With PET-MAD-S 1.6 (machine-learned potential), we obtain for a neutral Zn monovacancy (V_Zn) (site 1 of 2) in MgAgZn₂ (I-4m2) (32-atom supercell, referenced to the pure elements) a formation enthalpy of 0.69 eV.
With LDA, we obtain for AlGe₂Sb (I-42d) a volume of 25.5 Å³/atom.